rhombohedral SrBaF2Cl2 (space group R-3m, rhombohedral) was studied in PET-MAD-S 1.6 (machine-learned potential), where its softest optical mode frequency at q = 0 (negative if unstable) equals 40.90 cm⁻¹.

monoclinic AlGaIn2P4 (space group Cm, monoclinic) ((001) in-plane biaxial strain of -3%) was studied in DFT (r2SCAN), where its softest optical mode frequency at q = 0 (negative if unstable) equals 53.57 cm⁻¹, its average ε∞ equals 8.889 and its static refractive index n(0) averaged over directions equals 2.981.

trigonal In6PAs5 (space group P3m1, trigonal) was studied in MACE-MPA-0 (machine-learned potential), where its softest optical mode frequency at q = 0 (negative if unstable) equals 26.82 cm⁻¹.

Within DFT (LDA), HgZn2PBi (space group P4mm) is found to have a softest optical mode frequency at q = 0 (negative if unstable) of 13.37 cm⁻¹.

Within MACE-MPA-0 (machine-learned potential), theta-TaN (space group P-6m2) (+0.8% uniaxial strain along [1-100]) is found to have a softest optical mode frequency at q = 0 (negative if unstable) of 417.8 cm⁻¹.

Within SevenNet-0 (machine-learned potential), tetragonal Ru9WTa2 (space group P4/mmm, tetragonal) is found to have a softest optical mode frequency at q = 0 (negative if unstable) of 43.93 cm⁻¹.

A two-dimensional structure of Mo2Te3S (both in-plane lattice constants changed by +4.8%) was studied in DFT (LDA), where its softest optical mode frequency at q = 0 (negative if unstable) equals 80.20 cm⁻¹.

rhombohedral Sc3GaO6 (space group R-3, rhombohedral) (under an applied pressure of 12 GPa) was studied in DFT (PBE), where its softest optical mode frequency at q = 0 (negative if unstable) equals 180.2 cm⁻¹, its average ε∞ equals 4.536, its static refractive index n(0) averaged over directions equals 2.130 and its linear birefringence (e-ray index minus o-ray index) equals -0.120.